Simulation summary

Formula, Symmetry, Functional, Result, measured
AgLi2Sb, "F-43m, #216", r2SCAN shifted to the HSE06 gap, long-wavelength index of refraction 3.81; high-frequency dielectric constant 14.6; real refractive index (589 nm) 4.35; photon energy at which the direct absorption coefficient reaches 1 μm⁻¹ 0.93 eV; calculated absorption onset energy minus bandgap 0.09 eV; photon energy at which the direct absorption coefficient reaches 10 μm⁻¹ 1.52 eV, -
AlGaAcH, "P3m1, #156", r2SCAN shifted to the HSE06 gap, long-wavelength index of refraction 5.02; high-frequency dielectric constant 25.2; real refractive index (589 nm) 4.10; static electronic birefringence 0.013; birefringence Δn at 589 nm 1.118; photon energy at which the direct absorption coefficient reaches 1 μm⁻¹ 1.03 eV, -
AcSmRb2Se4, "P2/m, #10", r2SCAN+rVV10 shifted to the HSE06 gap, long-wavelength index of refraction 2.22; high-frequency dielectric constant 4.91; real refractive index (589 nm) 2.35; static electronic birefringence 0.109; birefringence Δn at 589 nm 0.148; Abbe number 11, -
MgLaCsI6, "P312, #149", r2SCAN+rVV10 shifted to the HSE06 gap, long-wavelength index of refraction 1.87; high-frequency dielectric constant 3.50; real refractive index (589 nm) 1.93; static electronic birefringence 0.034; birefringence Δn at 589 nm 0.043; Abbe number 19, -
RaSi(PO4)2, C2/m, r2SCAN shifted to the HSE06 gap, long-wavelength index of refraction 1.64; high-frequency dielectric constant 2.70; real refractive index (589 nm) 1.65; static electronic birefringence 0.024; birefringence Δn at 589 nm 0.025; Abbe number 88, -
SrCaCuO3, Imm2, r2SCAN shifted to the HSE06 gap, long-wavelength index of refraction 2.12; high-frequency dielectric constant 4.49; real refractive index (589 nm) 2.26; static electronic birefringence 0.622; birefringence Δn at 589 nm 0.878; photon energy at which the direct absorption coefficient reaches 1 μm⁻¹ 3.53 eV, -
RaMnS2, Cmcm, r2SCAN+rVV10 shifted to the HSE06 gap, long-wavelength index of refraction 2.28; high-frequency dielectric constant 5.21; real refractive index (589 nm) 2.40; static electronic birefringence 0.031; birefringence Δn at 589 nm 0.030; Abbe number 14, -
TiZnAs2O6, "Pm, #6", r2SCAN shifted to the HSE06 gap, long-wavelength index of refraction 2.03; high-frequency dielectric constant 4.13; real refractive index (589 nm) 2.09; static electronic birefringence 0.168; birefringence Δn at 589 nm 0.200; Abbe number 23, -
CaEuBr4, P2/m, r2SCAN+rVV10 shifted to the HSE06 gap, long-wavelength index of refraction 1.74; high-frequency dielectric constant 3.04; real refractive index (589 nm) 1.78; static electronic birefringence 0.054; birefringence Δn at 589 nm 0.067; Abbe number 26, -
Ag2NaF3, "Pmmn, #59", r2SCAN shifted to the HSE06 gap, long-wavelength index of refraction 1.76; high-frequency dielectric constant 3.09; real refractive index (589 nm) 1.81; static electronic birefringence 0.022; birefringence Δn at 589 nm 0.029; photon energy at which the direct absorption coefficient reaches 1 μm⁻¹ 3.40 eV, -
IrTe2Cl, "R3m, #160", r2SCAN shifted to the HSE06 gap + SOC, long-wavelength index of refraction 3.25; high-frequency dielectric constant 10.5; real refractive index (589 nm) 4.23; static electronic birefringence 0.393; birefringence Δn at 589 nm 1.088; photon energy at which the direct absorption coefficient reaches 1 μm⁻¹ 1.44 eV, -
BaAl2(CO3)2(OH)4·3H2O, "P-1, #2", r2SCAN+rVV10 shifted to the HSE06 gap, long-wavelength index of refraction 1.59; high-frequency dielectric constant 2.52; real refractive index (589 nm) 1.60; static electronic birefringence 0.080; birefringence Δn at 589 nm 0.084; Abbe number 78, "refractive index 1.595 (hydrodresserite, at 589 nm, greatest principal value)"
GaMn3Li2O8, "C2/m, #12", r2SCAN+U shifted to the HSE06 gap, long-wavelength index of refraction 2.17; high-frequency dielectric constant 4.69; real refractive index (589 nm) 2.26; static electronic birefringence 0.148; birefringence Δn at 589 nm 0.176; photon energy at which the direct absorption coefficient reaches 1 μm⁻¹ 2.74 eV, -
Bi4Au3Ce3, "I-43d, #220", r2SCAN+rVV10 shifted to the HSE06 gap, long-wavelength index of refraction 5.05; high-frequency dielectric constant 25.5; real refractive index (589 nm) 4.57; photon energy at which the direct absorption coefficient reaches 1 μm⁻¹ 0.92 eV; calculated absorption onset energy minus bandgap 0.09 eV; photon energy at which the direct absorption coefficient reaches 10 μm⁻¹ 1.14 eV, -
C6H6N4Ni, "Pbcn, #60", r2SCAN+rVV10 shifted to the HSE06 gap, long-wavelength index of refraction 1.76; high-frequency dielectric constant 3.11; real refractive index (589 nm) 1.79; static electronic birefringence 0.062; birefringence Δn at 589 nm 0.068; Abbe number 39, -
Ge4TeSe3, "R3m, #160", r2SCAN+rVV10 shifted to the HSE06 gap, long-wavelength index of refraction 5.25; high-frequency dielectric constant 27.6; real refractive index (589 nm) 5.44; static electronic birefringence 0.227; birefringence Δn at 589 nm 0.403; photon energy at which the direct absorption coefficient reaches 1 μm⁻¹ 0.48 eV, -